Simulation summary

| Crystal | Symmetry | Case | Theory | Remark | Isotropic ²⁹Si hyperfine coupling a [MHz] | Axial ²⁹Si hyperfine coupling b (A∥ = a + 2b) [MHz] |
|---|---|---|---|---|---|---|
| Si | - | Pt-H pair (Pt_Si–H_i), charge 0, spin 1/2, about Cs symmetry, nucleus: Si with 4 Si at 2.33 to 2.36 Å, 3.91 Å from the atom with the most spin, mean of 2 alike | PBEsol on HSE06 geometries | the isotropic part lacks core polarization | -12.3 | -3.51 |
| 4H-SiC | #186 | As-C pair (As_Si–C_i), 4H polytype, charge 0, spin 1/2, on the hexagonal site of Si, about Cs symmetry, nucleus: Si with 5 C at 1.91 to 2.10 Å, 1.98 Å from the atom with the most spin | r²SCAN on HSE06 geometries | the isotropic part lacks core polarization | 13.1 | 0.66 |